- cubic B6CeH24Sc (Fm-3): r2SCANh energy to give off H2 0.30 eV per molecule, mass that the first step gives off as H2 4.96 %
- cubic B6H24LaSc (Fm-3): r2SCANh energy to give off H2 0.23 eV per molecule, mass that the first step gives off as H2 2.49 %
- orthorhombic GaH4Na (Cmcm): r2SCAN energy to give off H2 0.12 eV per molecule, mass that the first step gives off as H2 2.08 %
- MgBe2H6 (C2/c): r2SCAN (remark: the crystal is unstable) energy to give off H2 0.22 eV per molecule
- orthorhombic CoH4Na (Imma): r2SCAN (remark: the crystal is unstable) energy to give off H2 -0.82 eV per molecule
- LiAlH4 (Pnma): r2SCAN (remark: the crystal is unstable) energy to give off H2 -0.11 eV per molecule
- CaPtH6 (F-43m): r2SCAN energy to give off H2 0.31 eV per molecule, mass that the first step gives off as H2 0.84 %
- tetragonal H8Mg2W (I-42m): r2SCANh energy to give off H2 0.28 eV per molecule, mass that the first step gives off as H2 1.68 %